Computed values

With PBEsol, we obtain for a (001) slab of Ir2Ni (space group Pnma, No. 62) (film 11.8 angstroms in thickness) a surface energy of 2.79 J/m². Calculations on a Br-for-Se substitution in tetradymite-type Bi2Se2Te (1-in-14 replacement) with PBEsol+D3(BJ) (remark: doubtful: it includes the strain energy of another functional's geometry) yield a substitution energy of -0.32 eV. Calculations on a (010) slab of TiRh2 (space group Cmmm, No. 65) (film 11.8 angstroms in thickness) with rev-vdW-DF2 yield a density of states within about 0.2 eV of the Fermi level of 0.869 states/eV per atom. Calculations on the (010) surface of RbGeF2Cl (space group P21/m) (9.0 Å film) with optB88-vdW yield an ionization potential of 5.99 eV. Calculations on Ca substituting for Ba in BaSe2S (space group P-421m) (1 in 8) with SCAN+rVV10 yield a calculated widest gap near the Fermi level of 1.372 eV and a calculated gap between filled and empty levels of 1.372 eV. With SevenNet-0 (machine-learned potential), we obtain for Pt substituting for Cu (next to 5 In and 9 Ni) in Ni5Cu3In4 (space group P3m1) (1 in 9) a substitution energy of -0.63 eV. With HSE06, we obtain for a Sb-for-As substitution in Cu3AsS2Se2 (space group Fmm2, No. 42) (1-in-4 replacement) a density of states within about 0.4 eV of the Fermi level of 0.019 states/eV per atom. Calculations on a Sn-for-In substitution (site 1 of 5) in In5AlN4As2 (space group P3m1, No. 156) (1-in-15 replacement) with r2SCAN yield a substitution energy of 0.60 eV. With r2SCAN, we obtain for neutral Mg on the Si site in MgAg2SiS4 (space group I-42m, No. 121) (supercell of 32 atoms) (remark: doubtful: the moment doesn't fit the electron count, so bands are partly filled on this k-mesh) a calculated widest gap near the Fermi level of 1.814 eV and a calculated gap between filled and empty levels of 0.000 eV. With HSE06, we obtain for a neutral Mo-on-Mg antisite in MgZr2Mo (space group P4/mmm) (32-atom cell, from the pure elements) (remark: doubtful: it includes the strain energy of another functional's geometry) a formation energy of 1.01 eV. Calculations on a Zn-for-Al substitution (site 3 of 5) in Mo2PtAl9 (space group R3, No. 146) (1-in-36 replacement) with r2SCAN yield a density of states within about 0.4 eV of the Fermi level of 0.385 states/eV per atom. Calculations on Sc3Sn5 (space group P-62m, No. 189) with PET-OMAD-S (machine-learned potential) yield a volume of 23.2 Å³ per atom. With r2SCAN, we obtain for a (110) film of Mg4In3Ga2 (about 8 Å thick (on the ordered crystal's own axes)) a density of states within about 0.2 eV of the Fermi level of 0.372 states/eV per atom. With r2SCAN+SOC, we obtain for a neutral vacancy on the Sc sublattice (3-fold site) in Sc4SeS2 (space group R-3m, No. 166) (28-atom supercell, elemental reference states) a formation energy of 2.27 eV. Calculations on a neutral vacancy on the Mg sublattice in MgMnO2 (space group C2/m, No. 12) (supercell of 32 atoms) with PBEsol+DMFT yield a largest lasting moment of a d shell in the paramagnet of 4.843 μB and a largest instantaneous moment of a d shell of 4.858 μB. With r2SCAN, we obtain for Sr3Hf3HO8 (space group I4) (far pair) (remark: doubtful: the cell's symmetry or starting geometry may have kept it from a lower structure) an interaction energy of the pair (negative for attraction) of -0.278 eV.